Calculated properties

1. m-Hf0.5Zr0.5O2 (-101) slab in vacuum (P21/c, 8 cation layers), alternating Hf and Zr planes, +1.5% biaxial strain, clean surfaces: r2SCAN+rVV10 (remark: not checked against measurements) longitudinal in-plane stress along the cell's 5.29 Å side in an equally strained bulk crystal (tension taken as positive) 5.89 GPa, normal stress in the film plane at 90° to the 5.29 Å cell edge for bulk material under identical strain (compression negative) 5.41 GPa, magnitude of σ_xy in the identically strained bulk (x along the 5.29 Å cell edge, y in-plane) 0.02 GPa, tensile (+) or compressive (−) surface stress along the cell's 5.29 Å axis -4.14 N/m, in-plane surface stress normal to the 5.29 Å lattice vector (positive = tensile) 1.45 N/m, magnitude of the surface stress f_xy (x along the 5.29 Å cell edge) 0.02 N/m